Simulation summary

* V_O+H near the SiO2/Si0.75Ge0.25(110) interface, with the Si0.75Ge0.25 strained to Si, 0.3 Å into the a-SiO2 from interface 1: r2SCAN (remark: one site in one model; not checked against measurements) H passivation (binding) energy vs. interstitial H at 5.2 Å depth in amorphous SiO2, EF − EV = 0 in Si0.75Ge0.25, positive if bound 0.58 eV, binding energy of H referenced to interstitial H (5.2 Å into the amorphous SiO2), Fermi energy at mid-gap of Si0.75Ge0.25, positive = bound 0.72 eV, energy gained by binding H, relative to interstitial H 5.2 Å into a-SiO2, for EF at the Si0.75Ge0.25 conduction-band edge 1.00 eV